With HSE06-D3(BJ)//r²SCAN+rVV10, we obtain for the etch step (*Ge)3GeCl + Cl2(g) → (*Ge)2GeCl2 + *GeCl (Cl2 breaking the Ge-Ge back bond) on Ge(111):Cl with one Cl per top Ge (1.25 nm² supercell) (remark: not checked against measurements; a ligand bridges two atoms, which the equation doesn't show; other bonds change too) an energy of reaction, separated reactants to product of 1.06 eV. Calculations on the etch step Cl2(g) → 2 Cl (each on 1 Si) (Cl2 breaking its Cl-Cl bond) on bare Si(111), with adatoms and rest atoms (2×2) (1.54 nm² cell) with r²SCAN+rVV10 (remark: not checked against measurements) yield an energy of reaction, separated reactants to product of -5.47 eV. Calculations on the reaction [C2H5O]* + HfCl4 → Cl* + [C2H5O]HfCl3 at a full inhibitor layer of ethanol (bound by EtOH → C2H5O* + ½ H2; 5.9 per nm²) on clean Mo(110) surface (surface cell area 1.54 nm²) with r²SCAN+rVV10 (remark: not checked against measurements; the separated products may be too high) yield a reaction energy from the separated reactants to the separated products of -0.72 eV. With r²SCAN+rVV10//rev-vdW-DF2, we obtain for the C₂H₄ + O → CH₂CH + OH reaction with all species adsorbed on Co(0001) (remark: not checked against measurements) a reaction energy with each species adsorbed separately of 0.28 eV. With HSE06-D3(BJ)//r²SCAN+rVV10, we obtain for the reaction MoCl5 → MoCl4* + Cl* at a full inhibitor layer of (dimethylamino)trimethylsilane (bound by SiMe3(NMe2) + H* → SiC3H9* + C2H7N; 3.0 per nm²) on hydroxylated m-ZrO₂(1̄11) with 4.5 bridging OH/nm² (surface cell area 1.33 nm²) (remark: not checked against measurements; in the adsorbed product the ligand only bridges to the surface) an energy change of reaction from isolated reactants to adsorbed products of -0.69 eV. Calculations on the reaction OC(O)CFO* → CFC(O)O* + O* on Cu(111) with rev-vdW-DF2 (remark: not checked against measurements) yield a reaction energy with each species adsorbed separately of 1.82 eV. Calculations on the reaction CH3CH(CH3)CH3* → CH3CH(CH2)CH3* + H* on Al-terminated Al3Ti(110) with RPBE//rev-vdW-DF2 (remark: not checked against measurements) yield a reaction energy with each species adsorbed separately of 0.81 eV. Calculations on splitting of chemisorbed CH₃C(CH₃)N into adsorbed CH₃C(CH₂)N and a hydrogen adatom on Al-terminated Al₃Ta(110) with optB88-vdW//rev-vdW-DF2 (remark: not checked against measurements) yield a reaction energy with each species adsorbed separately of 0.60 eV. With optB88-vdW//rev-vdW-DF2, we obtain for SiHCH₂CHCH₂* → SiCH₂CHCH₂* + H* on Co/Si-terminated CoSi(100) (remark: not checked against measurements) a reaction energy with each species adsorbed separately of 0.23 eV. With ωB97M-V//r²SCAN+rVV10, we obtain for the reaction O-H* + Hf(NMe2)4 → O-Hf(NMe2)3* + HNMe2 (Hf(NMe2)4 = tetrakis(dimethylamido)hafnium) at a full inhibitor layer of 2,2,6,6-tetramethyl-3,5-heptanedione (enol) (bound by Hthd + OH* → C11H19O2* + H2O; 1.4 per nm²) on a-SiO₂ with an OH site density of 4.1 sites/nm² (surface cell area 1.45 nm²) (remark: not checked against measurements; one patch of a glass that a learned potential made; the reference layer relaxed to a lower form; the slab has a lower form) an energy change of reaction from isolated reactants to adsorbed products of -0.97 eV and a reaction energy from the separated reactants to the separated products of -0.92 eV. With RPBE//rev-vdW-DF2, we obtain for the CH₂CH(CH₂)O + O → CH₂CH(CH)O + OH reaction with all species adsorbed on Ir(111) (remark: not checked against measurements) a reaction energy with each species adsorbed separately of 0.71 eV. Calculations on the reaction [C6H13S]* + MoCl5 → Cl* + [C6H13S]MoCl4 at a full inhibitor layer of hexanethiol (bound by HexSH + OH* → C6H13S* + H2O; 4.5 per nm²), less one molecule per cell, on amorphous Al2O3 with 7.2 OH per nm² (1.11 nm² cell) with optB88-vdW//r²SCAN+rVV10 (remark: not checked against measurements; in the adsorbed product the ligand only bridges to the surface; one patch of a glass that a learned potential made; the slab has a lower form) yield an energy change of reaction from isolated reactants to adsorbed products of -1.70 eV.